HfO2 (Pca21), Sc on Hf's site next to Ta on Hf's site, charge -1, spin 1/2, about C1 symmetry, nucleus: Hf with 7 O at 2.04 to 2.23 Å, 3.45 Å from the atom with the most spin by DD-PBE0 on HSE06 geometries (remark: the electron may be partly the host's own) => Voronoi atomic spin population ρ 0.006 electrons